{"formula": "tetragonal Y2AuIn (102)", "sg": "P4/mmm", "case": "Y-terminated, with AuIn beneath", "xc": "DFT (r2SCAN)", "work function [eV]": 3.54}
{"formula": "tetragonal Ca11Bi10 (001)", "sg": "I4/mmm", "case": "terminated by 4 Bi, with Ca and 4 Ca beneath", "xc": "r2SCAN+rVV10", "work function [eV]": 3.66}
{"formula": "orthorhombic FeAl2 (111)", "sg": "Fddd", "case": "Al-terminated, with Al and Fe beneath", "xc": "DFT (r2SCAN)", "work function [eV]": 4.10}
{"formula": "orthorhombic Ta2NbMoB4 (102)", "sg": "Amm2", "case": "Mo-terminated, with 2 B beneath", "xc": "DFT (r2SCAN)", "work function [eV]": 4.55}